{"compound": "HfZr3O8", "space_group": "Pm", "method": "MACE-MPA-0 (machine-learned potential)", "bulk elastic modulus [GPa]": 210}
{"compound": "antiperovskite Sr3SnO", "method": "GGA-PBEsol", "bulk elastic modulus [GPa]": 49}
{"compound": "CsMnVCl6", "space_group": "P312", "method": "GGA-PBEsol", "bulk elastic modulus [GPa]": 19}
{"compound": "Nb4VIr5", "space_group": "P4/mmm", "method": "GGA-PBEsol", "bulk elastic modulus [GPa]": 284}
{"compound": "Ta3Cr", "space_group": "P4/mmm", "method": "GGA-PBEsol", "bulk elastic modulus [GPa]": 217}
{"compound": "TaNbWMo", "space_group": "F-43m", "method": "PET-MAD-S 1.6 (machine-learned potential)", "bulk elastic modulus [GPa]": 164}
{"compound": "Nb2Fe3Al", "space_group": "P63/mmc", "method": "r2SCAN meta-GGA", "bulk elastic modulus [GPa]": 178}
{"compound": "Fe2Co2Pd4As3P", "space_group": "Fmm2", "method": "r2SCAN meta-GGA", "bulk elastic modulus [GPa]": 172}
{"compound": "WReSSe3", "space_group": "Pmn21", "method": "rVV10", "bulk elastic modulus [GPa]": 52}
{"compound": "TiMo6", "space_group": "Fmmm", "method": "GGA-PBEsol", "bulk elastic modulus [GPa]": 250}
{"compound": "Hf3VN", "space_group": "Cmcm", "method": "GGA-PBEsol", "bulk elastic modulus [GPa]": 162}
{"compound": "Mn2Ni4Zn3", "space_group": "C2/m", "method": "MACE-MPA-0 (machine-learned potential)", "bulk elastic modulus [GPa]": 143}